Calculated properties

Within DFT-r2SCAN, a threefold-coordinated Si atom (O_3≡Si•) near the interface of SiO₂ on polar 4H-SiC faces (4.6 Å into the amorphous SiO2 from interface 1, the Si face, (0001), of 4H-SiC against SiO2, total charge 0, reaction: Si-H + NH3 → Si-NH2 + H2) (remark: one path at one site in one model; an end point may not be fully relaxed; not checked against measurements) is found to have an energy of the transition state relative to the neutral passivated site alone and NH3 in the gas of 1.87 eV and an energy of the final state relative to the neutral passivated site alone and NH3 in the gas of -0.49 eV.